Calculated properties

Task: estimate the r2SCAN meta-GGA result for Ce2AuP2O (P-1).
Answer: P 3p orbital occupancy per atom 3.7, P 3p-band center vs. VBM (occupied states) -3.38 eV, O 2p orbital occupancy per atom 4.7 and O 2p-band center vs. VBM (occupied states) -4.74 eV

Q: What does r2SCAN+U give for calcium europium vanadium oxide (Ca3EuV4O12) (Pm)?
A: The O 2p orbital occupancy per atom is 5.0 and the O 2p-band center vs. EF (occupied states) is -4.34 eV.

Task: estimate the r2SCAN+rVV10 result for cesium promethium cadmium selenide (CsPmCdSe3) (Cmcm).
Answer: Cs 5p orbital occupancy per atom 6.0, Cs 5p-band center vs. VBM (occupied states) -7.82 eV, Pm 5d orbital occupancy per atom 1.9, Cd 4d orbital occupancy per atom 10, Cd 4d-band center vs. VBM (occupied states) -8.02 eV and Se 4p orbital occupancy per atom 4.9

Q: What does r2SCAN meta-GGA give for intermetallic Sc9InAl2 (P4/mmm)?
A: The Sc 3d orbital occupancy per atom is 1.9, the Sc 3d-band center vs. EF (occupied states) is -1.08 eV, the In 5s orbital occupancy per atom is 1.2, the In 5s-band center vs. EF (occupied states) is -5.92 eV, the In 5p orbital occupancy per atom is 2.9 and the In 5p-band center vs. EF (occupied states) is -1.94 eV.

Q: What does r2SCAN+rVV10 give for C14H18N2S6 (P-1)?
A: The C 2p orbital occupancy per atom is 2.8, the C 2p-band center vs. VBM (occupied states) is -5.21 eV, the H 1s orbital occupancy per atom is 0.7, the H 1s-band center vs. VBM (occupied states) is -5.19 eV, the N 2p orbital occupancy per atom is 3.1 and the N 2p-band center vs. VBM (occupied states) is -6.75 eV.

Q: What does r2SCAN+U give for strontium iron fluoride (Sr5Fe3F19) (Cc)?
A: The Fe 3d orbital occupancy per atom is 5.5, the Fe 3d-band center vs. VBM (occupied states) is -5.11 eV, the F 2p orbital occupancy per atom is 5.7 and the F 2p-band center vs. VBM (occupied states) is -2.03 eV.

Task: estimate the r2SCAN meta-GGA result for lutetium iron carbide (LuFeC2) (Amm2).
Answer: C 2p orbital occupancy per atom 3.3 and C 2p-band center vs. EF (occupied states) -5.47 eV

Task: estimate the r2SCAN meta-GGA result for sodium calcium rhodium oxide (Na3Ca2RhO6) (C2/m).
Answer: Rh 4d orbital occupancy per atom 6.7, Rh 4d-band center vs. VBM (occupied states) -4.10 eV, O 2p orbital occupancy per atom 5.1 and O 2p-band center vs. VBM (occupied states) -2.34 eV

Task: estimate the r2SCAN meta-GGA result for intermetallic FeNi4Cu2 (C2/m).
Answer: Fe 3d orbital occupancy per atom 6.6, Fe 3d-band center vs. EF (occupied states) -3.44 eV, Ni 3d orbital occupancy per atom 8.9, Ni 3d-band center vs. EF (occupied states) -2.06 eV, Cu 3d orbital occupancy per atom 9.7 and Cu 3d-band center vs. EF (occupied states) -3.14 eV

Q: What does r2SCAN meta-GGA give for Lu(IO3)F2 (C2)?
A: The Lu 5d orbital occupancy per atom is 1.0, the Lu 5d-band center vs. VBM (occupied states) is -3.54 eV, the Lu 4f orbital occupancy per atom is 14, the Lu 4f-band center vs. VBM (occupied states) is -1.70 eV, the I 5p orbital occupancy per atom is 2.2 and the I 5p-band center vs. VBM (occupied states) is -5.07 eV.

Q: What does r2SCAN meta-GGA give for cobalt monoboride (CoB) (Cmcm)?
A: The Co 3d orbital occupancy per atom is 7.8, the Co 3d-band center vs. EF (occupied states) is -2.43 eV, the B 2p orbital occupancy per atom is 2.6 and the B 2p-band center vs. EF (occupied states) is -5.79 eV.

Task: estimate the r2SCAN meta-GGA result for scandium cobalt arsenide (Sc4CoAs) (Pnma).
Answer: As 4p orbital occupancy per atom 4.1 and As 4p-band center vs. EF (occupied states) -3.52 eV